VSb2 contact to Si(111) by r²SCAN with HSE06 band edges (remark: this method failed its lab check) => electron barrier 0.57 eV, hole barrier 0.55 eV
tetragonal MgGeAs2(001) on an orthorhombic LaYO3(100) substrate by r²SCAN+rVV10 with HSE06 band edges => valence offset (film less substrate) 2.97 eV, conduction offset (film less substrate) -1.88 eV